DFT results

formula	symmetry	functional	result
C12H16F6O6	P21212	r²SCAN+rVV10	E above hull 242 meV/atom; energy of cohesion 4.55 eV per atom; density 1.65 g cm⁻³
Au7Ga	No. 225	r2SCAN	Au 5d orbital occupancy per atom 9.7; normalized first moment of the occupied Au 5d projected density of states about EF -4.47 eV; Ga 4s orbital occupancy per atom 1.5; normalized first moment of the occupied Ga 4s projected density of states about EF -6.31 eV; Ga 4p orbital occupancy per atom 2.4; normalized first moment of the occupied Ga 4p projected density of states about EF -4.29 eV
VCrPt2	No. 123	r2SCAN	worst-axis resistivity scaling figure of merit ρ0 × λ 10.6 ×10⁻¹⁶ Ω m²; spin polarisation of the current -10 %
Zn3GaAl12	No. 123	r2SCAN	spectral extent of optical hyperbolicity 0.00 eV; mean imaginary dielectric constant ε₂ due to interband transitions at wavelengths of 800 to 2500 nm 49